First-principles data

Within r2SCAN linear response, Heusler Co₂MnSi (space group Fm3̄m, #225) (transition: Curie) is found to have a mean-field T_C from linear-response exchange parameters of 1565 K, a Weiss constant θ from linear-response J_ij of 1274 K, a width of the magnon spectrum calculated by linear response of 797 meV and a D_sw (linear response) of 738 meV Å². In the lab, Co2MnSi (Fm-3m) shows a Curie-Weiss temperature of 1044 K and a spin-wave stiffness of 580 meV Å².